- SnS-type SnGeSSe monolayer in which Ge and Se sit on the upper side and Sn and S on the lower side, optimized from a polar starting geometry: HSE06 on r²SCAN+rVV10 geometries (remark: not checked against measurements) valence band maximum relative to the vacuum above (at 0.80 of the way from Γ to X) -5.263 eV, conduction band minimum relative to the vacuum above (at 0.81 of the way from Γ to Y) -3.410 eV
- a bilayer of PtSSe (S-Pt-Se from the bottom) in AbC AcB stacking, sites lettered from the bottom, anions in capitals: rev-vdW-DF2 with spin-orbit coupling (remark: not checked against measurements) valence band maximum relative to the vacuum above (at 0.25 of the way from Γ to K) -4.970 eV, share of the valence band maximum on layer 1 from the bottom 63 %, share of the valence band maximum on layer 2 from the bottom 37 %, conduction band minimum relative to the vacuum above (at 0.50 of the way from Γ to M) -4.389 eV, share of the conduction band minimum on layer 1 from the bottom 23 %, share of the conduction band minimum on layer 2 from the bottom 77 %
- monolayer Ga2SSe2 in the α-In2Se3 structure with atomic sequence S–Ga–Se–Ga–Se from bottom to top, relaxation started from the polar configuration with the tetrahedral metal site below the octahedral one: r2SCAN meta-GGA (remark: not checked against measurements) valence band maximum relative to the vacuum above -6.234 eV, conduction band minimum relative to the vacuum above -5.138 eV
- In2O3 monolayer in the α-In2Se3 structural family, relaxation started from the polar configuration with the tetrahedral metal site below the octahedral one: PBEsol with spin-orbit coupling (remark: not checked against measurements; another form is lower than the polar one) valence band maximum relative to the vacuum above (at K) -7.974 eV, conduction band minimum relative to the vacuum above (at Γ) -7.617 eV
- antiparallel-stacked InTe bilayer (GaSe structure) in AbbA/BaaB stacking, stacking notation starts at the bottom, capitals mark anions: optB86b-vdW (remark: not checked against measurements) valence band maximum relative to the vacuum above -5.244 eV, conduction band minimum relative to the vacuum above -4.288 eV
- bilayer of one GaSe-type InS layer on one polar α-In2Se3-type In2S3 layer, GaSe-type InS on the polar layer's sixfold side, polar-layer dipole pointing away from it, 1×1 on 1×1, polar layer strained to fit: rev-vdW-DF2 with spin-orbit coupling (remark: not checked against measurements) valence band maximum relative to the vacuum above (at 0.30 of the way from Γ to K) -6.438 eV, share of the valence band maximum on layer 1 from the bottom 16 %, share of the valence band maximum on layer 2 from the bottom 84 %, conduction band minimum relative to the vacuum above (at Γ) -5.878 eV, share of the conduction band minimum on layer 1 from the bottom 88 %, share of the conduction band minimum on layer 2 from the bottom 12 %
- MoS2 6-layer with stacking sequence AbA/BcB/CaC/BcB/CaC/AbA, stacking notation starts at the bottom, capitals mark anions: rev-vdW-DF2 (remark: not checked against measurements) valence band maximum relative to the vacuum above -5.599 eV, conduction band minimum relative to the vacuum above -4.687 eV
- bilayer WSi2N4 in the parallel AbBcBbA BcCaCcB configuration, +2% equibiaxial strain, bottom-up stacking notation, uppercase anions: optB86b-vdW (remark: not checked against measurements) valence band maximum relative to the vacuum above -4.944 eV, conduction band minimum relative to the vacuum above -3.533 eV
- bilayer of H-MoSeTe (Se-Mo-Te from the bottom) in AbA CaC stacking, stacking notation starts at the bottom, capitals mark anions: HSE06 on r²SCAN+rVV10 geometries (remark: not checked against measurements) valence band maximum relative to the vacuum above (at K) -4.347 eV, share of the valence band maximum on layer 1 from the bottom 99 %, share of the valence band maximum on layer 2 from the bottom 1 %, conduction band minimum relative to the vacuum above (at K) -3.367 eV, share of the conduction band minimum on layer 1 from the bottom 0.00 %, share of the conduction band minimum on layer 2 from the bottom 100 %
- bilayer of α-In2Se3-type Ga2Te3 (fourfold side up) on α-In2Se3-type Ga2Te3 (fourfold side down) in AbBcA BcAaB stacking, stacking notation starts at the bottom, capitals mark anions: DFT-LDA (remark: not checked against measurements; rough, as the gap is nearly or fully closed; a layer's own planes slip at some shifts, so it may keep its form only by symmetry) valence band maximum relative to the vacuum above -4.406 eV, conduction band minimum relative to the vacuum above -4.520 eV
- few-layer WSe2 (N = 6) with AbA BcB AbA CaC AbA BcB stacking, stacking notation starts at the bottom, capitals mark anions: rev-vdW-DF2 (remark: not checked against measurements) valence band maximum relative to the vacuum above -5.124 eV, conduction band minimum relative to the vacuum above -4.098 eV
- NbOI2-type NbOFCl monolayer, Cl/F bridge-ordered, metals dimerized across Cl, optimized from a polar starting geometry: PBEsol with spin-orbit coupling (remark: not checked against measurements; another form is lower than the polar one) valence band maximum relative to the vacuum above (at X) -5.632 eV, conduction band minimum relative to the vacuum above (at Y) -5.037 eV